DFT results

* amorphous SiO2 with 4.1 OH per nm², surface O atom (bonded to H and Si, and to Hf of the adsorbate; 0.7 Å below the adsorbate-free surface's top heavy atom) beside the adsorbed product of the step O-H* + O-Hf(OH)3* → (O)2Hf(OH)2* + H2O (earlier: HfCl4 binds at O-H and loses Cl as HCl, then H2O replaces the grafted group's Cl with OH, releasing HCl (three times)), coverage 0.69 per nm²: r2SCAN ΔSCF on r2SCAN+rVV10 geometries (remark: its lab check passed, but had no case like this; one small patch, and a learned potential made the glass; the surface is metastable, as it has a lower form; the product may have lower forms) O 1s core ionization energy (relative to the vacuum level of the surface with no adsorbate, calibrated using one experimental peak) 539.67 eV, O 1s relative binding energy (substrate line set to zero) 1.47 eV, initial-state part of BE(O 1s) − BE(substrate O 1s) 1.04 eV, final-state (screening) contribution to the O 1s binding energy shift from the substrate line 0.43 eV
* hydroxylated monoclinic HfO2(-111) surface (2.3 terminal OH/nm², 2.3 bridging OH/nm²), surface O atom (bonded to 2 Hf, and to Hf of the adsorbate; 0.7 Å below the adsorbate-free surface's top heavy atom) beside the adsorbed product of the step (O)2Hf(C5H5)(NMe2)* + H2O → (O)2Hf(C5H5)(OH)* + HNMe2 (earlier: HfCp(NMe2)3 binds at O-H and loses NMe2 as HNMe2, then the grafted group loses NMe2 as HNMe2 to another O-H), θ = 0.76 nm⁻²: PBEsol ΔSCF on r2SCAN+rVV10 geometries (remark: its lab check passed, but had no case like this; the product may have lower forms) O 1s core ionization energy (relative to the vacuum level of the surface with no adsorbate, calibrated using one experimental peak) 535.26 eV, O 1s relative binding energy (substrate line set to zero) -0.09 eV
* α-Al2O3 (0001) (hydroxylated, bridging OH: 15.3 nm⁻²), surface O atom (bonded to H and 2 Al, and to Zr of the adsorbate; 0.1 Å above the adsorbate-free surface's top heavy atom) beside the adsorbed product of the step O-H* + O-ZrCl3* → (O)2ZrCl2* + HCl (earlier: ZrCl4 binds at O-H and loses Cl as HCl), θ = 0.73 nm⁻²: PBEsol ΔSCF on r2SCAN+rVV10 geometries (remark: its lab check passed, but had no case like this; the product may have lower forms) O 1s core ionization energy (relative to the vacuum level of the surface with no adsorbate, calibrated using one experimental peak) 536.12 eV, O 1s relative binding energy (substrate line set to zero) 1.78 eV